Calculated properties

[BEEF-vdW] zirconium(IV) selenide (space group R-3m), (0001)-plane biaxial strain: +1.5%: average volume per atom = 29 Å³ per atom